Computed values

## zincblende GaAs (F-43m, cubic), Au interstitial defect, charge +1, no free-carrier scattering, 1e20 defects/cm³
r²SCAN + T-matrix and Boltzmann transport results
remark: this method missed its lab check on dopants that give free carriers; the defect's scattering is probably a little low
lattice thermal conductivity at 300 K (free paths limited by boundaries to 20 nm): 5.04 W/(m K)
lattice thermal conductivity at 300 K (free paths limited by boundaries to 100 nm): 8.60 W/(m K)
lattice thermal conductivity at 300 K (free paths limited by boundaries to 1000 nm): 12.3 W/(m K)

## amorphous SiO2 slab bearing 4.1 OH per square nanometer of surface, band of the symmetric Si-O stretch of O bonded to C and Si (mixed with the symmetric Si-O stretch of O bonded to two Si; one mode per cell) at the reacting site after the step O-H* + SiPh(OMe)3 → O-SiPh(OMe)2* + MeOH, 1.5 nm² cell
r²SCAN+rVV10 results
remark: one small patch, and a learned potential made the glass; the product may have lower forms
mean length of the stretching bonds: 1.645 Å
Cartesian force constant between the bond's two atoms (along the bond): 23.2 eV/Å²
share of the named motion in the band: 46 %

## NH2/NH-terminated β-Si3N4(0001) (6.0 NH2 nm⁻², 6.0 NH nm⁻²), reaction Hf-N-H* + TiCl4 → Hf-N-TiCl3* + HCl (next cycle's ligand exchange; following N-H* + HfCl4 → N-HfCl3* + HCl and then N-HfCl3* + NH3 → N-HfCl2(NH2)* + HCl and then N-HfCl2(NH2)* + NH3 → N-HfCl(NH2)2* + HCl and then N-HfCl(NH2)2* + NH3 → N-Hf(NH2)3* + HCl; the grafted Hf is bonded to one N and two NH2 of the surface), 1.50 nm² cell
ωB97M-V//r²SCAN+rVV10 results
remark: not checked against measurements
adsorption energy before reaction (negative if bound): -2.29 eV
reaction energy (from the separated reactants to the separated products): -1.13 eV
reaction energy (from the separated reactants to the separated products, at the best site found): -1.21 eV
reaction energy (from the separated reactants to the adsorbed products, before desorption): -2.15 eV
desorption energy of the gaseous product: 1.02 eV

## pristine (110) facet of Cu, ordered monolayer of the thiol C6H6S (R-SH → RS* + ½ H2, R = phenyl), 3.19 molecules per nm², 2 per cell
rev-vdW-DF2 results
remark: this kind of calculation missed its lab check; without the metal adatoms that real thiolates bind; a ring has leant over, and binds through its carbons
monolayer thickness (from the uncoated surface's top atom to the molecules', not counting H): 3.9 Å

## rutile TiO2, Co substituting for Ti, charge 0, spin 1/2, about C1 symmetry, nucleus: O with 1 Co at 1.91 Å and 2 Ti at 1.93 to 2.00 Å, 1.91 Å from the atom with the most spin
PBEsol on HSE06 geometries results
remark: a lower, rearranged state exists
isotropic ¹⁷O hyperfine coupling a: 0.11 MHz
axial ¹⁷O hyperfine coupling b (A∥ = a + 2b): -7.05 MHz
quadrupole coupling eQVzz/h of ¹⁷O: -4.69 MHz
net spin on the atom (in its Voronoi cell): 0.034 electrons

## AlAs (F-43m) with a substitutional carbon concentration of 1.4×10²¹ cm⁻³ (6.25% of the arsenic sublattice), periodic array of neutral dopants, at the undoped r2SCAN lattice, no spin-orbit coupling
TASK on r²SCAN geometries results
remark: the same calculation in HSE06 missed its lab check
optical effective mass of the holes: 0.577 m_e
unscreened plasma energy: 1.81 eV

## fluorinated m-HfO2(-111) at a coverage of 18.3 F atoms nm⁻², Cl atom (bonded to Ti, and to Hf of the surface) of intact adsorbed TiCl4, coverage 0.76 per nm²
r²SCAN on r²SCAN+rVV10 geometries results
remark: the surface is metastable, as it has a lower form; partly dissociated, with a bond stretched by over 18%; a bond of the surface opens
Bader charge of Cl (ground state): -0.63 e
Bader charge of Cl (with the core hole, counting its charge): 0.06 e
adsorbate's gain of Bader electrons with the core hole (which overstates the charge transfer): 0.22

## reaction Rh(acac)(cod)* → Rh(acac)* + cod* on Rh(211), acac: acetylacetonate, cod: 1,5-cyclooctadiene
harmonic transition-state theory on optB88-vdW//rev-vdW-DF2 results
remark: the same calculation in rev-vdW-DF2 missed its lab check on barriers; the barrier may be too low, as DFT didn't follow the whole path; the barrier may be far too high, as the path may not begin at the reactant's lowest pose; DFT didn't follow the whole path
log10 of the forward rate constant in s⁻¹ (200 °C): 8.6
log10 of the forward rate constant in s⁻¹ (300 °C): 9.5
log10 of the forward rate constant in s⁻¹ (400 °C): 10.1
log10 of the backward rate constant in s⁻¹ (300 °C, per site at unit coverages): 3.7

## 4H-SiC, defect pair of a native C interstitial and Mg substituting for Si, 4H polytype, charge -1, spin 1/2, on the quasi-cubic site of Si, about Cs symmetry, nucleus: Mg with 5 C at 2.05 to 2.22 Å, part of the defect, 2.22 Å from the atom with the most spin
PBEsol on HSE06 geometries results
quadrupole coupling eQVzz/h of ²⁵Mg: 16.1 MHz
net spin on the atom (in its Voronoi cell): 0.002 electrons

## MgZn7Se8 (F-43m), interstitial N, an ordered alloy
DFT (r2SCAN) results
distance from the N atom to its nearest neighbour, Se (charge +1): 1.75 Å
distance from the N atom to its nearest neighbour, Se (charge 0): 1.84 Å
distance from the N atom to its nearest neighbour, Zn (charge -1): 1.92 Å

## CaTiO3 in the perovskite structure with 1 Sr and 1 Zr substituting for Ca and Ti, respectively, per 8 f.u., one quasi-random cell, stress-free, space group P1, pseudocubic axes a ≤ b ≤ c
r²SCAN+rVV10 results
remark: not checked against measurements; the perovskite cell's tilts and polarity may come from its cation order; the cell is polar, so this may be a frozen ferroelectric's response; includes local shifts around the defects
ionic polarization from formal charges: 8.0 μC/cm²

## the reaction HI* → H* + I* on Ru(0001) precovered with 2.5 acac per nm², 1.59 nm² cell, acac: acetylacetonate
rev-vdW-DF2 results
remark: this method missed its lab check on clean surfaces' barriers; the layer rearranges into a higher form than its reference, and a lower one may exist; a lower path, on which other bonds change too, may exist; the saddle is mainly another motion than the bond's breaking
reverse activation barrier from the separately adsorbed products: 2.88 eV

## amorphous Ga-Zn oxide (Ga:Zn = 1:2), O atom (neighbours Ga at 1.84 Å (which has 3 O), Ga at 1.94 Å (5 O), Zn at 2.12 Å (4 O); 2.99 Å from the defect) at an O vacancy (charge +1; the missing O was bonded to 3 Ga and 1 Zn; nearest metals Ga at 1.7 Å, Ga at 1.9 Å, Ga at 2.3 Å, Zn at 2.4 Å and Ga at 3.1 Å)
DFT (r2SCAN) results
remark: a learned potential made the glass; this form is never the stable one in HSE06
net s spin on the atom (in its PAW sphere): 0.003 electrons
net p spin on the atom (in its PAW sphere): 0.053 electrons

## β-Ga2O3, Co substituting for Ga, on the Ga site with 6 O neighbours at a mean 2.00 Å, net spin 0 μB at charge 0 and 1 μB at charge -1, in a metastable form at charge -1
HISS results
remark: the spin is unsure; a lower electronic state was found
mass-weighted displacement ΔQ between the charge states (0/-1): 2.04 amu^½ Å
largest displacement of an atom between the charge states (0/-1): 0.20 Å

## t-phase Hf0.5Zr0.5O2 (space group P42/nmc) with 6.25 cation% La and 3.12 cation% W, stress-free, one quasi-random Zr15Hf14La2WO64 cell
r²SCAN+rVV10 results
effective coordination number of W: 4.7
mean bond length of W: 1.863 Å
effective coordination number of O: 3.2
mean bond length of O: 2.139 Å

## fluorinated wurtzite ZnO(0001), with 5.6 bridging F per nm², C atom (in C3H9Si; bonded to 3 H and Si; one of 3 alike) of reacted SiMe3Cl (split into C3H9FSi (with F from the slab, with no bond to the surface) and Cl (on Zn)), coverage 0.92 per nm²
r²SCAN+rVV10 results
remark: the slab has an unscreened polarization field; other products may be lower
bond length C-H: 1.09 Å
bond length C-Si: 1.85 Å
height above the adsorbate-free surface's top heavy atom: 3.2 Å